Computed values

Q: What does DFT-r2SCAN give for ScNi8P2 [C2/m]?
A: The interband imaginary permittivity ε″ at 3 eV is 10 and the interband imaginary permittivity ε″ at 5 eV is 6.0.

Q: What does DFT-r2SCAN give for Y3Zn2Si3 [Cmcm]?
A: The interband imaginary permittivity ε″ at 0.5 eV is 51, the interband imaginary permittivity ε″ at 0.75 eV is 40, the interband imaginary permittivity ε″ at 1 eV is 22, the interband imaginary permittivity ε″ at 1.25 eV is 15, the interband imaginary permittivity ε″ at 1.5 eV is 15 and the interband imaginary permittivity ε″ at 2 eV is 15.